DFT results

formula & case & functional & remark & result \\
\hline
HCOOH on the unhydroxylated clean wz-ZnO(10-10) surface & adsorbed as the whole molecule, 0.75 per square nanometre & r2SCAN+rVV10 & at best metastable, as a reacted form is lower in r2SCAN+rVV10 & total Bader charge summed over the adsorbate atoms, net of nuclear charge -0.17 e; adsorption-induced vacuum level shift 0.13 eV \\
N substituting for the Ge atom at a dangling-bond site (three Ge back bonds) near the GeO$_2$/Ge(001) interface & 0.8 Å deep in Ge, measured from interface 1 & HSE & one site in one model; not checked against measurements & passivation reaction energy (negative if exothermic) exchanging atoms with N2 molecules and Ge (Fermi level at mid-gap of Ge) 0.42 eV \\